Simulation summary

Compound; Symmetry; Case; Method; Remark; Result
adlayer of CHC on the Si-terminated (10-12) surface of NbSi₂; -; 1.53 nm² of surface per periodic cell; rev-vdW-DF2; the surface itself rearranges; "work function (6.5 per nm²) 4.29 eV; mean Bader charge per adsorbate (6.5 per nm²) -2.26 e; work function (7.8 per nm²) 4.04 eV; mean Bader charge per adsorbate (7.8 per nm²) -2.05 e; work function (9.1 per nm²) 3.83 eV; mean Bader charge per adsorbate (9.1 per nm²) -1.98 e"
an adlayer of BH on Mo(110); -; 1.12 nm² cell; rev-vdW-DF2; -; "work function (22.3 per nm²) 4.44 eV; mean Bader charge per adsorbate (22.3 per nm²) -0.25 e"
an adlayer of atomic Ni on Si-terminated NiSi2(111); -; 1.15 nm² cell; rev-vdW-DF2; the surface itself rearranges; "work function (13.0 per nm²) 5.04 eV; mean Bader charge per adsorbate (13.0 per nm²) -0.36 e; work function (15.6 per nm²) 4.96 eV; mean Bader charge per adsorbate (15.6 per nm²) -0.31 e; work function (16.5 per nm²) 4.85 eV; mean Bader charge per adsorbate (16.5 per nm²) -0.30 e"
atomic Cl adlayer on Ni(111); -; 0.85 nm² of surface per periodic cell; rev-vdW-DF2; -; "work function (1.2 per nm²) 5.28 eV; mean Bader charge per adsorbate (1.2 per nm²) -0.45 e; work function (3.5 per nm²) 5.20 eV; mean Bader charge per adsorbate (3.5 per nm²) -0.45 e; work function (4.7 per nm²) 5.18 eV; mean Bader charge per adsorbate (4.7 per nm²) -0.45 e"
an adlayer of atomic F on Si/Ti-terminated C54-TiSi2(131) (axes a < b < c); -; 1.11 nm² cell; rev-vdW-DF2; -; "work function (7.2 per nm²) 6.28 eV; mean Bader charge per adsorbate (7.2 per nm²) -0.75 e; work function (9.0 per nm²) 6.46 eV; mean Bader charge per adsorbate (9.0 per nm²) -0.76 e; work function (10.9 per nm²) 6.56 eV; mean Bader charge per adsorbate (10.9 per nm²) -0.77 e"
molybdenum monophosphide (MoP); P-6m2, hexagonal; isolated 4.93 nm thick (0001) slab, 31 atomic planes, top and bottom surfaces terminated by molybdenum; r2SCAN meta-GGA; this method missed its lab check on elements' work functions; work function 4.13 eV
adlayer of EtCp on Ni/Si-terminated NiSi(010) (axes b < a < c); -; 1.73 nm² of surface per periodic cell; rev-vdW-DF2; -; "work function (0.6 per nm²) 4.41 eV; mean Bader charge per adsorbate (0.6 per nm²) -1.69 e; work function (1.2 per nm²) 4.01 eV; mean Bader charge per adsorbate (1.2 per nm²) -1.55 e; work function (1.7 per nm²) 3.74 eV; mean Bader charge per adsorbate (1.7 per nm²) -1.42 e"
initially bare Al(110), after adsorbing 1.1 F per nm²; -; 0.90 nm² cell; RPBE//r²SCAN+rVV10; r2SCAN+rVV10 missed its lab check on level shifts; "work function 4.52 eV; change in work function from the unmodified surface 0.49 eV"
one Ti atom on free-standing pristine graphene; -; where it lands, in a periodic sheet of 72 atoms; r²SCAN+rVV10; -; work function (on the atom's side) 3.64 eV
pseudomorphic Pb film on monolayer WS₂; -; 1 ML thick; r²SCAN+rVV10; -; "work function 4.23 eV; shortest distance from the first layer to substrate S 3.50 Å; Bader charge per atom of the first layer 0.06 e; magnitude of the top layer's Hirshfeld spin moment per atom 0.00 μB"
initially bare NiAl(110), after adsorbing 1.1 Br per nm²; -; 0.92 nm² cell; rev-vdW-DF2//r²SCAN+rVV10; r2SCAN+rVV10 missed its lab check on level shifts; "work function 4.79 eV; change in work function from the unmodified surface -0.10 eV"
WC; P-6m2; free-standing 1.21 nm diameter [2-1-10] nanowire, 32 atoms per repeat, as W16C16; RPBE on rescaled r²SCAN geometries; this method missed its lab check on elements' work functions; work function 4.55 eV
W on Ir(111) in pseudomorphic registry; -; 1 ML thick; r²SCAN+rVV10; -; "work function 5.67 eV; shortest distance from the first layer to substrate Ir 2.66 Å; Bader charge per atom of the first layer 0.37 e; magnitude of the top layer's Hirshfeld spin moment per atom 0.00 μB; top layer's d-band centre relative to the Fermi level 0.03 eV"
pseudomorphic Re on Pd(110); -; 1 monolayer; r²SCAN+rVV10; "the program warned about an electronic state; the slab's magnetism may be an artefact"; "work function 4.70 eV; shortest distance from the first layer to substrate Pd 2.53 Å; Bader charge per atom of the first layer 0.37 e; magnitude of the top layer's Hirshfeld spin moment per atom 0.76 μB; top layer's d-band centre relative to the Fermi level -1.01 eV"
Pt; Fm-3m; free-standing 1.76 nm thick (100) film, 9 atomic layers; RPBE on rescaled PBEsol geometries; this method missed its lab check on elements' work functions; work function 5.50 eV
Ta; Im-3m; free-standing 1.09 nm diameter [110] nanowire, 24 atoms per repeat; r2SCAN meta-GGA; "this method missed its lab check on elements' work functions; magnetic here, unlike the bulk, perhaps spuriously"; work function 3.70 eV
Ta on Re(0001) in pseudomorphic registry; -; film thickness of 2 monolayers; r²SCAN+rVV10; -; "work function 5.40 eV; shortest distance from the first layer to substrate Re 2.78 Å; Bader charge per atom of the first layer 0.32 e; magnitude of the top layer's Hirshfeld spin moment per atom 0.00 μB; top layer's d-band centre relative to the Fermi level 1.08 eV"
Cu(111) bearing an acac adlayer; -; 1.41 nm² cell, acac: acetylacetonate; rev-vdW-DF2; -; "work function (5.0 per nm²) 4.42 eV; mean Bader charge per adsorbate (5.0 per nm²) -0.63 e"
adlayer of TiCp on Si-terminated TiSi(210) (axes b < c < a); -; 1.95 nm² of surface per periodic cell; rev-vdW-DF2; -; "work function (3.6 per nm²) 3.57 eV; mean Bader charge per adsorbate (3.6 per nm²) 0.40 e"
an adlayer of HfCp on Hf/N-terminated HfN(100); -; 1.03 nm² cell; rev-vdW-DF2; lies above a mixture of thinner and denser layers in rev-vdW-DF2; "work function (1.9 per nm²) 3.38 eV; mean Bader charge per adsorbate (1.9 per nm²) 0.22 e; work function (2.9 per nm²) 3.42 eV; mean Bader charge per adsorbate (2.9 per nm²) 0.21 e"
an adlayer of NH2 on Co/Si-terminated CoSi2(110); -; 1.21 nm² cell; rev-vdW-DF2; -; "work function (0.8 per nm²) 4.62 eV; mean Bader charge per adsorbate (0.8 per nm²) -0.76 e; work function (3.3 per nm²) 3.63 eV; mean Bader charge per adsorbate (3.3 per nm²) -0.66 e; work function (4.9 per nm²) 3.13 eV; mean Bader charge per adsorbate (4.9 per nm²) -0.67 e"
adlayer of tmeda on Ni-terminated δ-Ni2Si(100) (axes b < a < c); -; 1.57 nm² cell, tmeda: tetramethylethylenediamine; rev-vdW-DF2; -; "work function (2.5 per nm²) 2.61 eV; mean Bader charge per adsorbate (2.5 per nm²) 0.03 e"
iridium monosilicide (IrSi); Pnma, orthorhombic; isolated 0.55 nm thick (100) slab, slab of 6 atomic layers cleaved to leave Si 1.00 Å above the underlying Ir plane on each face; r2SCAN meta-GGA; this method missed its lab check on elements' work functions; work function 5.20 eV
pseudomorphic W on monolayer WSe2; -; 2 monolayers; r²SCAN+rVV10; -; "work function 3.87 eV; shortest distance from the first layer to substrate Se 2.69 Å; Bader charge per atom of the first layer 0.18 e; magnitude of the top layer's Hirshfeld spin moment per atom 0.00 μB; top layer's d-band centre relative to the Fermi level 0.23 eV"
V on Au(100) in pseudomorphic registry; -; 1 ML thick; r²SCAN+rVV10; -; "work function 4.08 eV; shortest distance from the first layer to substrate Au 2.71 Å; Bader charge per atom of the first layer 0.73 e; magnitude of the top layer's Hirshfeld spin moment per atom 3.08 μB; top layer's d-band centre relative to the Fermi level 0.60 eV"
Cp overlayer on the mixed Al/Ir-terminated (110) face of IrAl; -; 1.79 nm² of surface per periodic cell; rev-vdW-DF2; lies above a mixture of thinner and denser layers in rev-vdW-DF2; "work function (3.4 per nm²) 3.78 eV; mean Bader charge per adsorbate (3.4 per nm²) -0.78 e"
pseudomorphic Hf on clean MgO(100); -; film thickness of 2 monolayers; r²SCAN+rVV10; -; "work function 4.21 eV; shortest distance from the first layer to substrate O 2.43 Å; magnitude of the top layer's Hirshfeld spin moment per atom 0.55 μB; top layer's d-band centre relative to the Fermi level 1.60 eV"
pseudomorphic Ru on TiN(111), with a full layer of O in the places of the next N; -; 3 monolayers; r²SCAN+rVV10; an idealized termination; "work function 4.61 eV; shortest distance from the first layer to substrate O 2.07 Å; Bader charge per atom of the first layer 0.20 e; magnitude of the top layer's Hirshfeld spin moment per atom 0.00 μB; top layer's d-band centre relative to the Fermi level -1.38 eV"
an adlayer of CHC on Ru(10-15); -; 1.35 nm² cell; rev-vdW-DF2; "at best metastable in rev-vdW-DF2; a forced packing, past saturation"; "work function (11.8 per nm²) 4.00 eV; mean Bader charge per adsorbate (11.8 per nm²) -0.53 e"
an adlayer of AlCl on W(110); -; 1.14 nm² cell; rev-vdW-DF2; "at best metastable in rev-vdW-DF2; a forced packing, past saturation"; "work function (14.1 per nm²) 5.71 eV; mean Bader charge per adsorbate (14.1 per nm²) 0.58 e"
pseudomorphic Nb on clean TaC(100); -; film thickness of 2 monolayers; r²SCAN+rVV10; a stack has a lower form in a 2×2 cell; "work function 3.89 eV; shortest distance from the first layer to substrate C 2.19 Å; Bader charge per atom of the first layer 0.42 e; magnitude of the top layer's Hirshfeld spin moment per atom 0.00 μB; top layer's d-band centre relative to the Fermi level 0.76 eV"
C₂H₄ adsorbed on Ir(111); -; 1.03 nm² of surface per periodic cell; rev-vdW-DF2; -; "work function (1.0 per nm²) 5.33 eV; mean Bader charge per adsorbate (1.0 per nm²) -0.10 e; work function (1.9 per nm²) 5.03 eV; mean Bader charge per adsorbate (1.9 per nm²) -0.13 e; work function (2.9 per nm²) 4.80 eV; mean Bader charge per adsorbate (2.9 per nm²) -0.15 e"